Calculated properties

Mg5As3O12F (P6_3/m) by r²SCAN -> volume 11.3 Å³/atom
Tl2AuLa (I4/mmm) by r²SCAN -> spread of SC gap Δ(k) over the FS, r2SCAN 28 %, ξ0 (clean limit, r2SCAN) 194 nm, clean-limit London penetration depth (r2SCAN) 63 nm, λ⟨ω²⟩ (r2SCAN) 39 meV², r2SCAN logarithmically averaged phonon energy ħω_log 5.2 meV
HfMgO3 (R-3), temperature: 300 by Boltzmann equation in PET-MAD, on a structure that the potential relaxed and DFT didn't -> mean LTC at room temperature (phonon Boltzmann equation, machine-learned force field) 8.51 W/(m K), lattice thermal conductivity along the most conductive direction at room temperature from the Boltzmann transport equation with a machine-learned potential 8.68 W/(m K), lattice contribution to the thermal conductivity at room temperature, minimized over direction (Boltzmann equation, ML interatomic potential) 8.43 W/(m K), lattice thermal conductivity anisotropy ratio κ_max/κ_min at room temperature (BTE, machine-learned potential) 1.03, MLIP-BTE average κ_lat at room temperature with no isotope scattering 8.57 W/(m K), average phonon linewidth-to-frequency ratio at room temperature from the Boltzmann transport equation with a machine-learned interatomic potential 1.85 %
In5Bi3 (I4/mcm), (310) surface by r²SCAN+rVV10 -> work function 4.17 eV
ZrCaGeO5 (P-1) by r²SCAN with independent particles and HSE06's gap, at 589 nm -> refractive-index anisotropy Δn at 589 nm (when below the direct energy gap) 0.083, real part of the refractive index at 589 nm (provided the direct gap exceeds the photon energy) 1.88
Nb3MgN4 (Cmmm) by r²SCAN -> mass per unit volume 7.12 g/cm³, energy above the convex hull of competing phases 153 meV per atom, atomisation energy per atom 6.24 eV per atom, density of states at the Fermi level 0.32 per eV per atom
YAM (Al2Y4O9), compare: mixture by BEEF-vdW -> BEEF-vdW formation energy -3.457 eV per atom, BEEF-vdW ensemble standard deviation of the formation energy 0.352 eV per atom, spread of ΔE = E − E(competing-phase mixture) 28 meV per atom, ensemble fraction with E < E(competing-phase mixture) 66 %
SrAl4 (I4/mmm) by r²SCAN -> ΔHf -0.26 eV per atom